First-principles data

KTlCoWO6 (Imm2) by r2SCAN+U → theoretical density 7.80 g/cc, electronic density of states at the Fermi level N(E_F) 0.168 per eV per atom
Rb2VCl4 (Cmcm) by r2SCAN+rVV10 → theoretical density 3.08 g/cc, energy relative to the most stable decomposition products 39 meV atom⁻¹, atomisation energy per atom 3.77 eV/atom
YRe4B4 (P42/n) by DFT-PBE → theoretical density 12.49 g/cc, atomisation energy per atom 7.10 eV/atom, electronic density of states at the Fermi level N(E_F) 0.43 per eV per atom
ZnHfO3 (R3c) by DFT-r2SCAN → theoretical density 8.40 g/cc, energy relative to the most stable decomposition products 70 meV atom⁻¹, atomisation energy per atom 6.14 eV/atom